Simulation summary

Crystal & Symmetry & System & Functional & Remark & Highest optical phonon frequency at Γ [cm-1] \\
\hline
TaVTi4Ga2 & I4/mmm & on the lattice of TaVMn4Ga2 & MACE-MPA-0 (machine-learned potential) & without LO-TO splitting & 368 \\